Calculated properties

LAK on r2SCAN geometries predicts that an H atom (neighbours Zn at 1.85 Å (which has 3 O), Zn at 1.88 Å (3 O), In at 2.04 Å (5 O); nearest O at 2.93 and 2.98 Å) at an O vacancy holding one H (charge +1; as H on metal; the missing O was bonded to 1 In and 2 Zn; nearest metals Zn at 1.9 Å, Zn at 2.0 Å, In at 2.1 Å, In at 3.3 Å and Ga at 3.4 Å) in amorphous 3:1:2 indium-gallium-zinc oxide (remark: such values missed their lab check, which had only other elements; a learned potential made the glass) has a ²H NMR quadrupolar coupling parameter C_Q of -0.031 MHz and an asymmetry ηQ of the quadrupole coupling tensor of 0.53. LAK on r2SCAN geometries predicts that an H atom (of a hydroxyl; nearest O at 1.032 and 1.50 Å; its O has Ga at 1.87 Å (which has 4 O), In at 2.26 Å (5 O), In at 2.45 Å (5 O)) at interstitial H (charge -1; as a hydroxyl; nearest metals Ga at 2.3 Å, Ga at 2.4 Å, In at 2.7 Å, In at 2.8 Å and In at 3.0 Å) in amorphous 2:3:1 indium-gallium-zinc oxide (remark: such values missed their lab check, which had only other elements; a learned potential made the glass; metals trap two of the electrons, and in HSE06 such forms are almost never as stable as charge +1; includes a lasting rearrangement of the glass) has a ²H NMR quadrupolar coupling parameter C_Q of 0.124 MHz and an asymmetry ηQ of the quadrupole coupling tensor of 0.08. LAK on r2SCAN geometries gives an H atom (neighbours Zn at 1.60 Å (which has 3 O), Zn at 1.85 Å (4 O); nearest O at 2.58 and 2.74 Å) at an O vacancy holding two H (charge 0; as two H on metals; the missing O was bonded to 1 Ga and 2 Zn; nearest metals Ga at 1.9 Å, Zn at 1.9 Å, Zn at 2.1 Å, Zn at 3.1 Å and Ga at 3.3 Å) in amorphous In-Ga-Zn oxide (In:Ga:Zn = 1:1:2) (remark: such values missed their lab check, which had only other elements; a learned potential made the glass) a ²H NMR quadrupolar coupling parameter C_Q of 0.065 MHz and an asymmetry ηQ of the quadrupole coupling tensor of 0.37. r2SCAN meta-GGA gives an H atom (of a hydroxyl; nearest O at 0.964 and 2.78 Å; its O has Zn at 2.04 Å (which has 4 O), Zn at 2.16 Å (6 O), Zn at 2.19 Å (4 O)) at interstitial H (charge -1; as a hydroxyl; nearest metals Zn at 2.5 Å, Zn at 2.7 Å, Zn at 2.8 Å, Zn at 2.8 Å and Ga at 3.0 Å) in amorphous 1:1:4 indium-gallium-zinc oxide (remark: such values missed their lab check, which had only other elements; a learned potential made the glass; metals trap two of the electrons, and in HSE06 such forms are almost never as stable as charge +1) a ²H NMR quadrupolar coupling parameter C_Q of 0.312 MHz and an asymmetry ηQ of the quadrupole coupling tensor of 0.03. r2SCAN meta-GGA predicts that an H atom (of a hydroxyl; nearest O at 0.996 and 1.68 Å; its O has In at 2.24 Å (which has 6 O), In at 2.28 Å (6 O), In at 2.34 Å (6 O)) at interstitial H (charge +1; as a hydroxyl; nearest metals Zn at 2.4 Å, In at 2.5 Å, In at 2.6 Å, In at 2.7 Å and In at 3.0 Å) in amorphous 5:1:6 indium-gallium-zinc oxide (remark: such values missed their lab check, which had only other elements; a learned potential made the glass; the structure isn't a minimum in HSE06) has a ²H NMR quadrupolar coupling parameter C_Q of 0.201 MHz and an asymmetry ηQ of the quadrupole coupling tensor of 0.01. r2SCAN meta-GGA predicts that an H atom (neighbours Ga at 1.54 Å (which has 4 O); nearest O at 2.40 and 2.72 Å) at an O vacancy holding one H (charge -1; as H on metal; the missing O was bonded to 3 Ga; nearest metals Ga at 1.6 Å, Ga at 1.7 Å, Ga at 2.1 Å, Ga at 3.2 Å and Ga at 3.6 Å) in amorphous oxide of Ga and Zn in the atomic ratio 5:1 (remark: such values missed their lab check, which had only other elements; a learned potential made the glass; metals trap two of the electrons) has a ²H NMR quadrupolar coupling parameter C_Q of 0.078 MHz and an asymmetry ηQ of the quadrupole coupling tensor of 0.08. r2SCAN meta-GGA predicts that an H atom (neighbours Ga at 1.75 Å (which has 4 O), In at 2.02 Å (5 O), In at 2.17 Å (5 O); nearest O at 2.45 and 2.57 Å) at an O vacancy holding one H (charge +1; as H on metal; the missing O was bonded to 2 In and 2 Ga; nearest metals Ga at 2.0 Å, In at 2.0 Å, In at 2.2 Å, Ga at 2.5 Å and Ga at 3.7 Å) in amorphous oxide of In and Ga in the atomic ratio 2:1 (remark: such values missed their lab check, which had only other elements; a learned potential made the glass) has a ²H NMR quadrupolar coupling parameter C_Q of -0.040 MHz and an asymmetry ηQ of the quadrupole coupling tensor of 0.22. r2SCAN meta-GGA gives an H atom (of a hydroxyl; nearest O at 0.968 and 2.17 Å; its O has Zn at 2.01 Å (which has 4 O), In at 2.17 Å (5 O)) at interstitial H (charge +1; as a hydroxyl; nearest metals Zn at 2.4 Å, In at 2.7 Å, In at 2.8 Å, In at 3.0 Å and In at 3.5 Å) in amorphous oxide of In and Zn in the atomic ratio 5:1 (remark: such values missed their lab check, which had only other elements; a learned potential made the glass) a ²H NMR quadrupolar coupling parameter C_Q of 0.295 MHz and an asymmetry ηQ of the quadrupole coupling tensor of 0.02. r2SCAN meta-GGA predicts that an H atom (of a hydroxyl; nearest O at 0.967 and 2.57 Å; its O has Ga at 1.93 Å (which has 5 O), In at 2.30 Å (6 O)) at interstitial H (charge +1; as a hydroxyl; nearest metals Ga at 2.4 Å, In at 2.8 Å, Ga at 2.8 Å, Ga at 3.0 Å and In at 3.1 Å) in amorphous 1:4:1 indium-gallium-zinc oxide (remark: such values missed their lab check, which had only other elements; a learned potential made the glass) has a ²H NMR quadrupolar coupling parameter C_Q of 0.300 MHz and an asymmetry ηQ of the quadrupole coupling tensor of 0.07. HSE06 on r2SCAN geometries gives an H atom (neighbours In at 1.79 Å (which has 4 O), In at 2.31 Å (5 O); nearest O at 2.43 and 2.63 Å) at an O vacancy holding one H (charge +1; as H on metal; the missing O was bonded to 3 In and 1 Zn; nearest metals In at 2.0 Å, Zn at 2.3 Å, In at 2.4 Å, In at 2.5 Å and Zn at 2.8 Å) in amorphous 2:1:3 indium-gallium-zinc oxide (remark: such values missed their lab check, which had only other elements; a learned potential made the glass) a ²H NMR quadrupolar coupling parameter C_Q of 0.047 MHz and an asymmetry ηQ of the quadrupole coupling tensor of 0.22. LAK on r2SCAN geometries predicts that an H atom (of a hydroxyl; nearest O at 1.007 and 1.60 Å; its O has Zn at 1.99 Å (which has 4 O), Zn at 2.03 Å (4 O), Zn at 2.10 Å (4 O)) at interstitial H (charge -1; as a hydroxyl; nearest metals Zn at 2.4 Å, Zn at 2.4 Å, Zn at 2.5 Å, Zn at 2.6 Å and Ga at 2.7 Å) in amorphous oxide of Ga and Zn in the atomic ratio 1:1 (remark: such values missed their lab check, which had only other elements; a learned potential made the glass; metals trap two of the electrons; includes a lasting rearrangement of the glass) has a ²H NMR quadrupolar coupling parameter C_Q of 0.171 MHz and an asymmetry ηQ of the quadrupole coupling tensor of 0.01. r2SCAN meta-GGA predicts that an H atom (of a hydroxyl; nearest O at 1.004 and 1.64 Å; its O has Ga at 1.96 Å (which has 5 O), In at 2.26 Å (6 O), In at 2.26 Å (6 O)) at interstitial H (charge +1; as a hydroxyl; nearest metals Ga at 2.5 Å, Ga at 2.5 Å, Zn at 2.6 Å, In at 2.7 Å and In at 2.7 Å) in amorphous 2:1:2 indium-gallium-zinc oxide (remark: such values missed their lab check, which had only other elements; a learned potential made the glass; includes a lasting rearrangement of the glass) has a ²H NMR quadrupolar coupling parameter C_Q of 0.183 MHz and an asymmetry ηQ of the quadrupole coupling tensor of 0.04. r2SCAN meta-GGA predicts that an H atom (neighbours In at 1.86 Å (which has 4 O), In at 1.94 Å (4 O); nearest O at 2.80 and 2.86 Å) at an O vacancy holding one H (charge -1; as H on metal; the missing O was bonded to 4 In; nearest metals In at 2.0 Å, In at 2.4 Å, Zn at 2.6 Å, In at 2.8 Å and In at 2.8 Å) in amorphous In-Ga-Zn oxide (In:Ga:Zn = 10:1:1) (remark: such values missed their lab check, which had only other elements; a learned potential made the glass; it may ionize in a larger cell; metals trap two of the electrons, and in HSE06 such forms are almost never as stable as charge +1; includes a lasting rearrangement of the glass) has a ²H NMR quadrupolar coupling parameter C_Q of 0.067 MHz and an asymmetry ηQ of the quadrupole coupling tensor of 0.12. LAK on r2SCAN geometries predicts that an H atom (of a hydroxyl; nearest O at 1.023 and 1.56 Å; its O has Ga at 1.98 Å (which has 4 O), Zn at 2.05 Å (4 O), In at 2.23 Å (6 O)) at interstitial H (charge +1; as a hydroxyl; nearest metals Zn at 2.4 Å, Ga at 2.5 Å, In at 2.6 Å, In at 2.8 Å and In at 2.9 Å) in amorphous 4:1:1 indium-gallium-zinc oxide (remark: such values missed their lab check, which had only other elements; a learned potential made the glass) has a ²H NMR quadrupolar coupling parameter C_Q of 0.139 MHz and an asymmetry ηQ of the quadrupole coupling tensor of 0.08. HSE06 on r2SCAN geometries predicts that an H atom (neighbours Ga at 1.60 Å (which has 3 O), In at 2.10 Å (4 O); nearest O at 2.60 and 2.60 Å) at an O vacancy holding one H (charge -1; as H on metal; the missing O was bonded to 2 In and 1 Ga; nearest metals In at 2.0 Å, In at 2.1 Å, Ga at 2.1 Å, Zn at 2.7 Å and Zn at 3.2 Å) in amorphous In-Ga-Zn oxide (In:Ga:Zn = 2:1:1) (remark: such values missed their lab check, which had only other elements; a learned potential made the glass; it may ionize in a larger cell; metals trap two of the electrons, and in HSE06 such forms are almost never as stable as charge +1) has a ²H NMR quadrupolar coupling parameter C_Q of 0.082 MHz and an asymmetry ηQ of the quadrupole coupling tensor of 0.11. LAK on r2SCAN geometries gives an H atom (neighbours Zn at 1.63 Å (which has 3 O), Zn at 1.87 Å (3 O); nearest O at 2.49 and 2.70 Å) at an O vacancy holding one H (charge -1; as H on metal; the missing O was bonded to 1 Ga and 2 Zn; nearest metals Ga at 1.5 Å, Zn at 1.5 Å, Zn at 1.9 Å, Zn at 3.1 Å and Zn at 3.2 Å) in amorphous Ga-Zn oxide (Ga:Zn = 1:5) (remark: such values missed their lab check, which had only other elements; a learned potential made the glass; it may ionize in a larger cell; metals trap two of the electrons, and in HSE06 such forms are almost never as stable as charge +1) a ²H NMR quadrupolar coupling parameter C_Q of 0.048 MHz and an asymmetry ηQ of the quadrupole coupling tensor of 0.54. HSE06 on r2SCAN geometries gives an H atom (neighbours Zn at 1.56 Å (which has 2 O); nearest O at 2.84 and 3.00 Å) at an O vacancy with one H 2.6 Å away (charge -1; as H on metal; the missing O was bonded to 4 Zn; the metals nearest to the vacant site are Zn at 1.5 Å, Zn at 1.6 Å, Zn at 1.8 Å, Zn at 2.1 Å and Zn at 3.5 Å) in amorphous oxide of Ga and Zn in the atomic ratio 1:2 (remark: such values missed their lab check, which had only other elements; a learned potential made the glass; metals trap two of the electrons, and in HSE06 such forms are almost never as stable as charge +1) a ²H NMR quadrupolar coupling parameter C_Q of 0.068 MHz and an asymmetry ηQ of the quadrupole coupling tensor of 0.01. LAK on r2SCAN geometries gives an H atom (of a hydroxyl; nearest O at 0.965 and 2.47 Å; its O has Zn at 2.01 Å (which has 5 O), Zn at 2.15 Å (5 O), In at 2.19 Å (6 O)) at interstitial H (charge -1; as a hydroxyl; nearest metals Zn at 2.4 Å, In at 2.5 Å, Zn at 2.8 Å, Zn at 2.8 Å and Zn at 2.9 Å) in amorphous In-Zn oxide (In:Zn = 2:1) (remark: such values missed their lab check, which had only other elements; a learned potential made the glass; it may ionize in a larger cell; metals trap two of the electrons, and in HSE06 such forms are almost never as stable as charge +1; includes a lasting rearrangement of the glass) a ²H NMR quadrupolar coupling parameter C_Q of 0.307 MHz and an asymmetry ηQ of the quadrupole coupling tensor of 0.04. r2SCAN meta-GGA gives an H atom (neighbours Zn at 1.61 Å (which has 3 O), In at 1.86 Å (4 O); nearest O at 2.13 and 2.73 Å) at interstitial H (charge -1; as H on metal; nearest metals Zn at 1.6 Å, In at 1.9 Å, In at 3.0 Å, In at 3.4 Å and In at 3.5 Å) in amorphous 3:1:1 indium-gallium-zinc oxide (remark: such values missed their lab check, which had only other elements; a learned potential made the glass; usually not the lowest form at this charge) a ²H NMR quadrupolar coupling parameter C_Q of 0.072 MHz and an asymmetry ηQ of the quadrupole coupling tensor of 0.37. LAK on r2SCAN geometries gives an H atom (neighbours Zn at 1.67 Å (which has 3 O), In at 2.02 Å (4 O); nearest O at 2.77 and 2.84 Å) at an O vacancy holding one H (charge +1; as H on metal; the missing O was bonded to 1 In and 3 Zn; nearest metals Zn at 1.8 Å, In at 2.1 Å, Zn at 2.5 Å, Zn at 2.6 Å and Zn at 2.9 Å) in amorphous In-Zn oxide (In:Zn = 1:3) (remark: such values missed their lab check, which had only other elements; a learned potential made the glass) a ²H NMR quadrupolar coupling parameter C_Q of 0.057 MHz and an asymmetry ηQ of the quadrupole coupling tensor of 0.25. r2SCAN meta-GGA predicts that an H atom (of a hydroxyl; nearest O at 0.973 and 1.80 Å; its O has In at 2.11 Å (which has 5 O), In at 2.12 Å (6 O)) at interstitial H (charge +1; as a hydroxyl; nearest metals In at 2.7 Å, In at 2.7 Å, In at 2.8 Å, Ga at 3.0 Å and Ga at 3.4 Å) in amorphous oxide of In and Ga in the atomic ratio 1:1 (remark: such values missed their lab check, which had only other elements; a learned potential made the glass) has a ²H NMR quadrupolar coupling parameter C_Q of 0.265 MHz and an asymmetry ηQ of the quadrupole coupling tensor of 0.07. LAK on r2SCAN geometries predicts that an H atom (neighbours Ga at 1.69 Å (which has 2 O), In at 1.92 Å (4 O); nearest O at 2.55 and 2.61 Å) at an O vacancy with one H 2.8 Å away (charge -1; as H on metal; the missing O was bonded to 3 Ga; the metals nearest to the vacant site are Ga at 1.5 Å, Ga at 1.7 Å, Ga at 2.2 Å, Ga at 3.2 Å and Ga at 3.3 Å) in amorphous oxide of In and Ga in the atomic ratio 1:5 (remark: such values missed their lab check, which had only other elements; a learned potential made the glass; metals trap two of the electrons, and in HSE06 such forms are almost never as stable as charge +1) has a ²H NMR quadrupolar coupling parameter C_Q of 0.068 MHz and an asymmetry ηQ of the quadrupole coupling tensor of 0.34. r2SCAN meta-GGA gives an H atom (of a hydroxyl; nearest O at 0.966 and 2.10 Å; its O has Ga at 1.91 Å (which has 3 O), Zn at 1.98 Å (4 O)) at interstitial H (charge -1; as a hydroxyl; nearest metals Zn at 2.3 Å, Ga at 2.5 Å, Ga at 3.1 Å, Zn at 3.4 Å and Ga at 3.4 Å) in amorphous oxide of Ga and Zn in the atomic ratio 2:1 (remark: such values missed their lab check, which had only other elements; a learned potential made the glass; metals trap two of the electrons) a ²H NMR quadrupolar coupling parameter C_Q of 0.299 MHz and an asymmetry ηQ of the quadrupole coupling tensor of 0.07. LAK on r2SCAN geometries predicts that an H atom (neighbours Ga at 1.68 Å (which has 4 O), Ga at 1.72 Å (4 O); nearest O at 2.47 and 2.51 Å) at an O vacancy with one H 3.6 Å away (charge -1; as H on metal; the missing O was bonded to 1 In and 2 Ga; the metals nearest to the vacant site are In at 1.5 Å, Ga at 1.7 Å, In at 2.5 Å, Ga at 3.0 Å and Ga at 3.3 Å) in amorphous oxide of In and Ga in the atomic ratio 1:2 (remark: such values missed their lab check, which had only other elements; a learned potential made the glass; metals trap two of the electrons, and in HSE06 such forms are almost never as stable as charge +1) has a ²H NMR quadrupolar coupling parameter C_Q of 0.091 MHz and an asymmetry ηQ of the quadrupole coupling tensor of 0.19.